LAK on r2SCAN geometries run on amorphous InGaZnO4 quenched at 270 K/ps, O atom (bonded to 1 In, 2 Ga and 1 Zn; 2.78 Å from the defect) at an O vacancy holding one H (charge +1; as H on metal; the missing O was bonded to 2 In and 1 Ga; nearest metals Ga at 1.9 Å, In at 2.1 Å, In at 2.5 Å, Ga at 3.5 Å and In at 3.5 Å) (remark: such values missed their lab check; a learned potential made the glass) finished: ¹⁷O quadrupolar coupling constant C_Q = 2.88 MHz